A nearest-neighbor Cl_O–Mg_Zr pair in monoclinic zirconium dioxide (P21/c) (charge 0, spin 1/2, on the O site with 3 Zr at a mean 2.09 Å, about C1 symmetry, nucleus: Zr with 6 O at 2.05 to 2.25 Å and 1 Cl at 2.67 Å, 5.1 Å from the atom with the most spin) was studied in r²SCAN on HSE06 geometries (remark: this charge is never the stable one), where its C_Q(⁹¹Zr) equals -44.1 MHz and its local spin population from Voronoi analysis equals 0.008 electrons.